DFT results

monolayer MoSSe (S-Mo-Se from bottom to top) on monolayer WSe2 with AbA CbC stacking (atomic planes listed from the bottom, A/B/C for anions, layers strained to share one in-plane unit cell) was studied in optB86b-vdW (remark: not checked against measurements), where its electrostatic potential jump from the vacuum below to the vacuum above equals 588.1 mV, its frequency of the shearing vibration between rigid layers equals 13.5 cm-1 and its layer-breathing mode (LBM) frequency for rigid layers equals 27.1 cm-1. Within DFT-LDA, Be-doped, O-deficient tetragonal ZrO2 (P42/nmc) with Be on 6.25% of cation sites and compensating vacancies on 3.12% of O sites (zero stress, one Zr30Be2O62 special quasirandom structure (SQS)) (remark: not checked against measurements) is found to have a mean electronic dielectric constant of 5.38. Within transition-state theory on rev-vdW-DF2//r²SCAN+rVV10, the reaction O-H* + HfCl4 → O-HfCl3* + HCl at a full inhibitor layer of bis(dimethylamino)dimethylsilane (bound by SiMe2(NMe2)2 + H* → SiC4H12N* + C2H7N; 1.8 per nm²), less one molecule per cell, on amorphous Al2O3 with 7.2 OH/nm² (1.11 nm² periodic slab, gas held at 10 Pa) (remark: not checked against measurements; one patch of a glass that a learned potential made; the slab has a lower form; with estimated vibrations) is found to have a log10 of the net rate per site in s⁻¹ at 150 °C, ignoring competing reactions of 2.0, a log10 of the net rate per site in s⁻¹ at 250 °C, ignoring competing reactions of 3.8 and a log10 of the net rate per site in s⁻¹ at 350 °C, ignoring competing reactions of 4.1. Within RPBE//rev-vdW-DF2, the CCC/Mo(110) adsorption system (remark: the same calculation in rev-vdW-DF2 missed its lab check) is found to have a formation energy (reference species: CH4(g), H2(g)) of 4.17 eV. the aqueous equilibrium [Cr(C6H5N3)(H2O)5]³⁺ ⇌ [Cr(C6H5N3)(OH)(H2O)4]²⁺ + H⁺ (ligand, in any protonation state: benzotriazole) was studied in PBE0-D3(BJ)/SMD//B3LYP-D4 with 12 explicit outer waters (remark: the same calculation in ωB97M-V/SMD missed its lab check; the method's mean absolute error on like measurements is 2.2 log units), where its dissociation constant (pKa, 25 °C) equals 2.4. Within HISS, V_O defect in the interface region of a-HfO2 on a-SiO2 (1.2 Å into the amorphous HfO2 from interface 1, total charge +2, reaction: H in the O vacancy + H on a nearby anion → the vacancy + H2) (remark: one path at one site in one model; an end point may not be fully relaxed; may include a change elsewhere in the stack; the reactants have a lower arrangement; not checked against measurements) is found to have a barrier for the forward reaction of 0.88 eV and an energy of the final state relative to the initial state of -0.05 eV. Within optB88-vdW//r²SCAN+rVV10, the reaction Si(nPr)(OMe)3 → Si(nPr)(OMe)2* + OMe* (Si(nPr)(OMe)3 = trimethoxy(propyl)silane) on clean copper (111) surface (slab cell with a surface area of 1.48 nm²) (remark: not checked against measurements) is found to have an energy of the adsorbed products relative to the separated reactants, with surface annealing of -0.17 eV. the reaction Mo(NH3)F3* → Mo(NH2)F3* + H* on Mo/N-terminated β-Mo2N(001) was studied in RPBE//rev-vdW-DF2 (remark: this method puts whole depositions too far uphill), where its ΔE_rxn (species adsorbed separately) equals -0.74 eV. Within HSE, a Rh atom occupying an In lattice site (Rh_In) in bixbyite In2O3 (space group #206) (Wyckoff 8a site, 6-fold coordinated by O, mean neighbour distance 2.18 Å) (remark: a charge may not be stable; the carriers may be the host's own) is found to have an upper limit of the stable charge-state range of 4 e. Within rev-vdW-DF2, the decomposition of chemisorbed or physisorbed Al(CH3)2ClI to surface-bound Al(CH3)2I and Cl on Al/Sc-terminated Al3Sc(111) is found to have an Al-Cl bond length in the transition state (breaking bond) of 2.60 angstrom, a TS imaginary mode frequency with a frozen slab (absolute value) of 51 cm-1, a total net Bader charge of the adsorbed species in the TS geometry of -0.83 e and a ZPE correction to Ea,fwd of -0.01 eV. Within PBEsol on rescaled r²SCAN geometries, one fluorine atom introduced into the amorphous Ta4N5 structure (in one cell, at the highest saddle of the easiest endless path, with nearby atoms Ta 2.01, Ta 2.09, N 2.18, Ta 2.31 Å away, without zero-point energy) (remark: not checked against measurements; an unconverged hop may be higher; for H in metallic glasses such barriers are mostly above the measured ones; a learned potential made the glass) is found to have an Ea for permeation from F2(g) per atom of -1.43 eV. Within r²SCAN+rVV10, the reaction SiH2(g) → SiH2* (addition to dangling bonds; the Si atom bridges the two sites) at two bonded surface atoms (bare Ge and bare Ge) on H-terminated Ge(110) except at the reaction site (lateral cell area of 1.36 nm²) (remark: a structure isn't fully relaxed) is found to have a zero-point correction to ΔE_rxn, from the separated reactants to the product of 0.16 eV.